DFT results

transition-state theory on ωB97M-V//r2SCAN+rVV10 predicts that the reaction C6H5S* + H* → PhSH at a full inhibitor layer of benzenethiol (bound by PhSH + OH* → C6H5S* + H2O; 4.2 per nm²) on a-HfO2 (6.7 OH/nm²) (simulation cell cross-section 1.19 nm²) (remark: r2SCAN+rVV10 missed its lab check on layers' densities and losses; one patch of a glass that a learned potential made; the loss may only thin the layer) has a log10 of the net turnover frequency in s⁻¹ at 150 °C, neglecting competing reactions of 0.1, a log10 of the net turnover frequency in s⁻¹ at 250 °C, neglecting competing reactions of 3.6, a log10 of the net turnover frequency in s⁻¹ at 350 °C, neglecting competing reactions of 6.0 and a log10 of the net turnover frequency in s⁻¹ at 450 °C, neglecting competing reactions of 7.6.

HSE06 (relaxed in HSE06) predicts that interstitial Cl in amorphous In-Ga oxide (In:Ga = 1:2) (Fermi level at the conduction band minimum, against ½Cl2) (remark: a learned potential made the glass; not checked against measurements) has a standard deviation of the formation energy over sites, charge state -1 of 0.17 eV.

r2SCAN+rVV10 on rescaled rev-vdW-DF2 geometries predicts that Mg in place of one Ir atom 3.8 Å below the Ir(100) surface (remark: the same calculation in rev-vdW-DF2 missed its lab check on pure metals; the real surface reconstructs, unlike this one) has a substitutional formation energy E_form (Mg supplied by solid magnesium, Ir removed to solid iridium) of -0.68 eV.

r2SCAN gives an ordered alloy with Y substituting for 1 of 2 Al atoms in aluminium nitride (P6_3mc, #186) (wurtzite, charge-neutral AlYN2 supercell, space group P3m1, Y occupying entire (0001) planes, uniaxial tension along [0001], other stress components relaxed) a transverse strain perpendicular to the loading direction and to [2-1-10] at 1% tensile strain of -0.4 %, a transverse strain perpendicular to the loading direction and to [2-1-10] at 2.5% tensile strain of -0.9 %, a transverse strain perpendicular to the loading direction and to [2-1-10] at 5% tensile strain of -1.7 %, a transverse strain perpendicular to the loading direction and to [2-1-10] at 7.5% tensile strain of -2.3 %, a transverse strain perpendicular to the loading direction and to [2-1-10] at 10% tensile strain of -2.9 % and a transverse strain perpendicular to the loading direction and to [2-1-10] at 12.5% tensile strain of -3.3 %.

LAK on r2SCAN geometries predicts that an O atom (bonded to 2 In and 1 Ga at 1.83 to 2.19 Å) in InGaZnO4 in a low-density amorphous state at 5.24 g/cm³ (pristine structure from quench run 4) (remark: such values missed their lab check; a learned potential made the glass) has a ¹⁷O NMR quadrupolar coupling parameter C_Q of 3.09 MHz.

HISS gives an O vacancy near the interface of amorphous ZrO2 on amorphous SiO2 (2.7 Å into the amorphous ZrO2 from interface 1, total charge +1, reaction: H in the O vacancy → the vacancy + H on a nearby anion) (remark: one path at one site in one model; not checked against measurements) a forward barrier height of 3.04 eV.

PBEsol ΔSCF on r2SCAN+rVV10 geometries predicts that a C atom (in C13H17Hf; bonded to H, 2 C and Hf; one of 8 alike) of the adsorbed product of the step O-H* + Hf(MeCp)2Me(OMe) → O-Hf(MeCp)2Me* + MeOH on α-cristobalite SiO2(101) with 4.9 single silanols per nm² (coverage 0.61 per nm²) (remark: its lab check passed, but had no case like this; the product may have lower forms) has a C 1s core ionization energy (relative to the vacuum level of the surface with no adsorbate, calibrated using one experimental peak) of 290.07 eV.

PBE0-D3(BJ)/SMD//B3LYP-D4 predicts that acid hydrolysis of the Si–N bond in the SiCN cluster model Si(OH)3-N(CH3)2 by aqueous H3O⁺ (plus 3 explicit H2O, etchant conc. 1 M, proceeding associatively) (remark: this method missed its lab check; ωB97M-V's Si-N barriers are far below those from measured etch rates) has a Gibbs free energy barrier at 25 °C (largest rise from the reactants or any preceding minimum) of 32.5 kJ mol⁻¹ and a per-bond log10 TST rate (rate in s⁻¹) for 1 M etchant at T = 25 °C of 7.1.

RPBE predicts that LiPt7 (Fm-3m) (remark: not checked against measurements) has an A_FS (sum of spin-up and spin-down) of 55.9 Å⁻², a mean Fermi velocity v_F of 4.86 ×10⁵ m/s and an electronic density of states at the Fermi energy, N(E_F) of 1.31 states/(eV atom).

LAK with a full core hole on r2SCAN geometries predicts that an O atom (neighbours Ga at 1.83 Å (which has 4 O), Ga at 1.87 Å (4 O), In at 2.27 Å (6 O); 2.13 Å from the defect) at an O vacancy (charge +2; the missing O was bonded to 1 In and 2 Ga; nearest metals Ga at 2.0 Å, Ga at 2.1 Å, In at 2.2 Å, Ga at 3.2 Å and In at 3.2 Å) in non-crystalline In-Ga oxide of metal composition In:Ga = 3:1 (remark: such values missed their lab check; a learned potential made the glass) has an O K-edge XAS onset shift vs. the same atom in the defect-free structure of 0.10 eV and an O K-edge XAS centroid shift vs. the same atom in the defect-free structure of 0.06 eV.

HSE06 predicts that oxygen vacancy (V_O) in amorphous gallium zinc oxide with Ga:Zn = 2:1 (Δμ = 0 relative to ½O2, E_F = CBM, sample 4 with 168 atoms) (remark: a learned potential made the glass; not checked against measurements) has an E_form,min + E_mig (long-range), charge +2 of 4.97 eV.

binary-encounter-Bethe (BEB) theory on Hartree-Fock orbitals with an ωB97M-V threshold predicts that gaseous BMe2(SiCl3) (name: dimethyl(trichlorosilyl)borane) (remark: not checked against measurements) has a total cross section for ionization by electron impact at 100 eV of 18.4 Å², a total cross section for ionization by electron impact at 200 eV of 14.3 Å², a total cross section for ionization by electron impact at 500 eV of 8.22 Å² and a total cross section for ionization by electron impact at 1000 eV of 4.93 Å².

RPBE-D3//r2SCAN+rVV10 gives Si0.5Ge0.5(100)-(2×1) with Cl-capped dimers (one Cl per dimer atom) and adsorbed SiH2Cl2 (non-dissociative adsorption, θ = 0.82 nm⁻²) (remark: not checked against measurements; one random arrangement of the alloy) a ΔE_ads (negative means binding) of -0.23 eV.

r2SCAN gives a freestanding 3.09-nm-thick (10-10)-oriented thin film of osmium (P6_3/mmc, #194) (26-atomic-layer slab, Os-terminated on both sides with an unrelaxed first interlayer spacing of 0.79 Å) (remark: magnetic here, unlike the bulk, perhaps spuriously; functionals differ widely on its moments) a maximum atomic magnetic moment of 0.36 μ_B, a lowest site magnetic moment (largest moment taken as positive) of -0.06 μ_B and a sum of local magnetic moments per 26-atom cell of 0.62 μ_B.

transition-state theory on r2SCAN+rVV10 gives the reaction O-H* + Mo(MeCp)(CO)2(NO) → O-Mo(CO)2(NO)* + MeCpH (Mo(MeCp)(CO)2(NO) = dicarbonyl(methylcyclopentadienyl)(nitrosyl)molybdenum) on Cu2O(100) with 5.6 bridging OH per nm² (a model of copper's native oxide) (1.43 nm² cell, gas at 10 Pa) (remark: this method missed its lab check on sticking probabilities) an Arrhenius parameter E_a for the rate constant from the adsorbed state at 250 °C of 1.00 eV, a log10 of the forward prefactor in s⁻¹ at 250 °C, with the adsorbed state as the initial state of 12.3, a base-10 logarithm of the unimolecular rate constant from the adsorbed state in s⁻¹ at 250 °C of 2.7, a decadic logarithm of the reverse reaction rate constant, k in s⁻¹, at 250 °C of 10.1 and a base-10 logarithm of the reactive sticking coefficient, 250 °C of -7.7.

optB88-vdW//rev-vdW-DF2 predicts that the reaction Ru(cymene)(tmm)* → Ru(cyclo[C(CH(CH3)2)CHCHC(CH2)CHCH])(tmm)* + H* on Ru(0001) precovered with 10.1 H per nm² (1.59 nm² cell, cymene: p-cymene, tmm: trimethylenemethane) (remark: the same calculation in rev-vdW-DF2 missed its lab check on clean surfaces' barriers; the search may have missed a lower arrangement of the layer) has an activation energy from the adsorbed reactant of 0.26 eV and a ΔE_a,app (covered − clean), with gas-phase reference states of 0.35 eV.

r2SCAN+rVV10 predicts that a surface Zr atom (bonded to 7 O, and to O of the adsorbate; 1.2 Å below the adsorbate-free surface's top heavy atom) beside the adsorbed product of the step OH* + MeSO3H → O3SMe* + H2O on (-111)-oriented monoclinic ZrO2 after surface hydroxylation (4.5 × 10¹⁴ OH/cm² in bridging sites) (0.75 nm⁻² coverage) (remark: the product may have lower forms) has a shortest Zr–O bond length of 2.14 Å, a distance from Zr to its farthest bonded O neighbor of 2.36 Å and a surface–adsorbate Zr–O bond length of 2.65 Å.

r2SCAN+rVV10 gives Na on In's site in free-standing monolayer InSe (remark: the same atoms are lower as another defect; a lower bound, as the guest's own compounds aren't counted; not checked against measurements) a neutral defect formation energy (In-rich, Na from bcc Na) of 0.96 eV and a neutral defect formation energy (Se-rich, Na from bcc Na) of -0.24 eV.

r2SCAN+rVV10//rev-vdW-DF2 predicts that the reaction 1/2 [ScCl3]2(g) + 3 [AlI3]2(g) + 6 H2(g) → Al3Sc(s) + 3 AlClI2(g) + 12 HI(g) (remark: this method missed its lab check, putting depositions too far uphill) has an electronic contribution to the reaction energy of 15.29 eV, a free energy of reaction, ΔG_r, at 200 °C and a partial pressure of 1 bar for each gas of 10.75 eV, a free energy of reaction, ΔG_r, at 300 °C and a partial pressure of 1 bar for each gas of 9.92 eV and a free energy of reaction, ΔG_r, at 400 °C and a partial pressure of 1 bar for each gas of 9.10 eV.

r2SCAN on r2SCAN+rVV10 geometries predicts that a C atom (bonded to O and Mo, and to Ni and Al of the surface; one of 2 alike) of intact adsorbed Mo(CO)6 on clean NiAl(110) (1.08 nm⁻² coverage) (remark: at best metastable, as a reacted form is lower) has a Bader charge on C in the ground state of 0.42 e, a final-state partial charge on C from Bader analysis, including the charge of the core hole of -0.32 e and a core-hole-induced increase in the adsorbate's Bader electron count (overestimates CT) of 1.15.

r2SCAN+rVV10 predicts that Br2 adsorbed at the fluorinated (0001) face of α-Al2O3, 15.3 bridging F per square nanometre (non-dissociative adsorption, θ = 0.73 nm⁻²) has a distortion energy of the surface on adsorption of 0.00 eV, a molecular deformation energy on adsorption of 0.00 eV, an interaction energy of adsorbate and substrate frozen in their adsorbed geometries of -0.21 eV, a non-local van der Waals contribution to the adsorption energy of -0.16 eV, a change in zero-point energy upon adsorption of 0.01 eV and an ω_max of the adsorbate (harmonic) of 324 cm^-1.

r2SCAN predicts that Ta_Si in c-elemental silicon (neutral charge state with 1 unpaired electron) (remark: rough, as its electronic state depends on the k-points) has a Ta off-site displacement Δr of 0.02 Å.

HISS gives N on O's site in amorphous In-Ga-Zn oxide (In:Ga:Zn = 3:2:1) (at an O site originally bonded to Ga at 1.97 Å, In at 2.12 Å, In at 2.19 Å, In at 2.22 Å) (remark: a learned potential made the glass; not checked against measurements, and a related check on crystals missed; one site in one model) an O vacancy filling energy relative to ½N2 (q = 0 empty, q = -1 filled, E_F at the CBM, negative if exothermic) of -0.41 eV and an O vacancy filling energy relative to ½N2 (q = +2 empty, q = -1 filled, E_F at the CBM, negative if exothermic) of -0.80 eV.

ωB97X-D3(BJ) gives gaseous Zr(NHMe)4⁺ (doublet, cation of: tetrakis(methylamido)zirconium) a net atomic charge of zirconium in the Hirshfeld scheme of 0.76 e, a least positive Hirshfeld charge on one methylamido ligand of -0.04 e, a most positive Hirshfeld charge on one methylamido ligand of 0.36 e, an integrated spin density on the Zr atom (Hirshfeld partitioning) of -0.01, a lowest Hirshfeld spin population on one methylamido ligand of 0.01 and a highest Hirshfeld spin population on one methylamido ligand of 0.92.

transition-state theory with Eckart tunneling on PW6B95-D3(BJ)//ωB97X-D3(BJ) gives the gas-phase formation of MoO2ClI and SiH2ClI from MoO2Cl2 and SiH2I2 via ligand exchange (remark: not checked against measurements) a log10 of the high-pressure-limit rate constant (cm³ molecule⁻¹ s⁻¹) at 100 °C of -27.3, a log10 of the high-pressure-limit rate constant (cm³ molecule⁻¹ s⁻¹) at 200 °C of -24.8, a log10 of the high-pressure-limit rate constant (cm³ molecule⁻¹ s⁻¹) at 300 °C of -23.1 and a log10 of the high-pressure-limit rate constant (cm³ molecule⁻¹ s⁻¹) at 400 °C of -21.9.

rev-vdW-DF2 gives gaseous ZnC14H28N2S4, the monomer of Zn2(C7H14NS2)4 (C7H14NS2 has SMILES CCCCCCNC(=S)[S-]) (from the crystal with space group P-1, 1 formula unit per primitive cell) a dipole moment of 0.30 D.

B3LYP-D4/C-PCM with no outer waters gives aqueous [Fe(C2HO4)(H2O)5]²⁺ (octahedral, sextet, ligand bound by 1 carboxyl O, protonated at carboxyl O; ligand, in any protonation state: oxalate) a length of the bond between Fe and the carboxyl O of the ligand of 1.893 Å, a shortest iron–water bond length of 2.034 Å and a longest Fe–water bond distance of 2.090 Å.

r2SCAN predicts that Sb_As in zinc-blende aluminium arsenide (charge-neutral) has a Sb off-site displacement Δr of 0.00 Å.

transition-state theory on ωB97M-V//r2SCAN+rVV10 predicts that the reaction H* + H* → H2(g) (recombinative desorption) at neighbouring atoms of two dimers in one row (Si-H and Si-H) on H-covered Si(001)-2×1, with one Sn atom just under the site (2.36 nm² cell) (remark: r2SCAN+rVV10 missed its lab check on barriers) has a log10(k/s⁻¹) at 400 °C of -5.6, a log10(k/s⁻¹) at 600 °C of -0.9, a log10(k/s⁻¹) at 800 °C of 2.0 and a log10(k/s⁻¹) at 1000 °C of 4.1.

r2SCAN+rVV10 on rescaled r2SCAN geometries predicts that H interstitial migration in metallic silver (Fm-3m, #225) (remark: the same calculation in r2SCAN missed its lab check on activation energies) has a 3D migration energy barrier E_m without zero-point correction of 0.20 eV and a ZPE-corrected 3D migration barrier (ZPE from r2SCAN) of 0.25 eV.

DD-PBE0 + transition-state theory with r2SCAN prefactors predicts that interstitial H in amorphous In-Ga-Zn oxide (In:Ga:Zn = 5:1:6) (mean over sites) (remark: a learned potential made the glass; not checked against measurements; in r2SCAN it would probably ionise first at some sites) has a log10(rate/s⁻¹) at T = 100 °C, metal-bound H hopping to another metal by the lowest-barrier path, charge -1 of 2.5, a log10(rate/s⁻¹) at T = 250 °C, metal-bound H hopping to another metal by the lowest-barrier path, charge -1 of 5.5 and a log10(rate/s⁻¹) at T = 400 °C, metal-bound H hopping to another metal by the lowest-barrier path, charge -1 of 7.2.

r2SCAN + spin-orbit coupling gives Pd2As (P-62m, #189) (structure optimized with r2SCAN) a ρλ along the a axis at constant λ of 14.3 ×10⁻¹⁶ Ω m², a (ρ₀λ)_c, constant mean free path of 16.6 ×10⁻¹⁶ Ω m² and a resistivity scaling figure of merit ρλ (constant-λ approximation, from orientation-averaged σ) of 15.0 ×10⁻¹⁶ Ω m².